First-principles data

| Crystal | Case | Theory | Remark | Areal density of contacts between hafnium in the film and oxygen in the electrode [per nm²] | Shortest contact distance between film Hf and electrode O atoms [angstrom] | Mean contact distance between the film's hafnium and the electrode's oxygen atoms [angstrom] | Areal density of contacts between zirconium in the film and oxygen in the electrode [per nm²] | Shortest contact distance between film Zr and electrode O atoms [angstrom] | Mean contact distance between the film's zirconium and the electrode's oxygen atoms [angstrom] |
|---|---|---|---|---|---|---|---|---|---|
| a shorted capacitor of polar (Pca21) Hf0.5Zr0.5O2 (001) between O-ended IrO2(100) electrodes | 8 cation planes thick, ordered alloy, rutile IrO2 strained to fit the film, abrupt single-domain model, polarization counted from cubic fluorite, with 1 O removed for each outermost cation at its top interface, polarized away from the top interface, at the interface that the polarization points away from | r²SCAN+rVV10 | not checked against measurements; an electrode reconstructed | 7.6 | 2.01 | 2.19 | 6.3 | 2.06 | 2.12 |